Computed values

[SevenNet-0 (machine-learned potential)] tetragonal BaCuGaP2 (I-4m2), -0.5% strain applied along the [100] axis: strain energy per atom = 0.120 meV atom⁻¹, uniaxial stress (+ tensile, − compressive) = -0.375 GPa
[DFT-LDA] tetragonal Mg7La (P4/mmm), -1% (001) biaxial strain (remark: doubtful: it includes the strain energy of another functional's geometry): strain energy per atom = -1.213 meV atom⁻¹
[PET-OMat-S (machine-learned potential)] orthorhombic Ba3HfTi2O9 (Pmm2), -2.4% (100) biaxial strain: strain energy per atom = 13.86 meV atom⁻¹, average in-plane normal stress (+ tensile, − compressive) = -7.012 GPa
[PET-MAD-S 1.6 (machine-learned potential)] tetragonal ZrTi4N5 (I4/m), -2.4% strain applied along the [100] axis: strain energy per atom = 8.469 meV atom⁻¹, uniaxial stress (+ tensile, − compressive) = -11.23 GPa
[SCAN] Pb2CGe (R3m), +5.4% shear strain between [0001] and [1-100] (remark: doubtful: it includes the strain energy of another functional's geometry): strain energy per atom = 5.164 meV atom⁻¹
[EAM (force field)] AlCu (R-3m), -2% biaxial strain in the (0001) plane: strain energy per atom = 11.92 meV atom⁻¹, average in-plane normal stress (+ tensile, − compressive) = -7.641 GPa
[PET-OMAD-S (machine-learned potential)] monoclinic HfZr5N6 (C2/m), -1% (100) biaxial strain: strain energy per atom = 3.424 meV atom⁻¹, average in-plane normal stress (+ tensile, − compressive) = -4.794 GPa
[r2SCAN meta-GGA] triclinic MgTiS3 (P1), [100], [010] shear strain component = +0.75%: strain energy per atom = 0.115 meV atom⁻¹, shear stress component = 0.199 GPa